DFT results

r²SCAN ΔSCF on r²SCAN+rVV10 geometries gives a Zr atom (in C5H6OZr; bonded to O and 5 C, and to 3 O of the surface) of the adsorbed product of the step (O)2Zr(C5H5)(NMe2)* + H2O → (O)2Zr(C5H5)(OH)* + HNMe2 (earlier: ZrCp(NMe2)3 binds at O-H and loses NMe2 as HNMe2, then the grafted group loses NMe2 as HNMe2 to another O-H) on hydroxylated (1̄11) surface of monoclinic ZrO₂ with 4.5 bridging OH groups per nm² (coverage 0.75 per nm²) (remark: its lab check passed, but had no case like this; the product may have lower forms; less sure for a transition metal in a compound) a ΔBE(Zr 3d5/2) vs. the substrate peak of -0.25 eV, an initial-state Zr 3d5/2 chemical shift referenced to the substrate signal of -0.27 eV and a Zr 3d5/2 core-level shift from the substrate line (final-state part only) of 0.02 eV.